Within r2SCAN+rVV10, the reaction CH3(g) + H* → CH4(g) (abstraction by a radical) at a surface Ge atom on H-covered Ge(001)-2×1 (2.56 nm² simulation cell) is found to have a R(C-H) in the transition-state geometry, new bond of 2.04 angstrom, a d(Ge–H) at the TS (bond cleaved) of 1.57 angstrom and a νi(TS), lower bound of 137 cm-1.